Calculated properties

When chalcopyrite CdGeP₂ is calculated with phonons at Γ and the response to a field (r2SCAN+rVV10), the static dielectric constant εs (AMSET input) is 13.0 and the ħω_po is 38 meV. We ran phonons at Γ and the response to a field (r2SCAN) on clinoenstatite-type MgGeO₃ and found that its static dielectric constant εs (AMSET input) is 8.0 and its ħω_po is 75 meV. When cubic double perovskite Ba₂ZnWO₆ is calculated with phonons at Γ and the response to a field (r2SCAN+U), the static dielectric constant εs (AMSET input) is 31.9 and the ħω_po is 62 meV. When CaIn2P2 (P63/mmc) (temperature: 600, bands: hse06, carriers: holes, doping: 19) is calculated with phonons at Γ and the response to a field (r2SCAN+rVV10), the static dielectric constant εs (AMSET input) is 16.6 and the ħω_po is 40 meV.